F on O's site next to Ti on Ga's site in β-Ga2O3 (C2/m) was studied in HSE06, where its magnetic moment (q = +2) equals 0 Bohr magnetons and its magnetic moment (q = +1) equals 1 Bohr magnetons.